Computed values

## Ca4Si6BC in R3
WC results
remark: doubtful: it includes the strain energy of another functional's geometry
ΔE_mix vs. R32 Ca2Si3C and R32 Ca2Si3B: -14.04 meV per atom

## Sc2InGaO6 in R3, neutral In-on-Sc antisite (site 1 of 2), periodic cell with 40 atoms
PBE results
mean radial displacement of the defect's first coordination shell (positive outward): 0.049 Å
max. displacement of host atoms: 0.069 Å